When Ti2V2Si3Pd (Pm) is calculated with PBE, the mean bond length between the Pd site and its 9 nearest neighbours is 2.613 Å.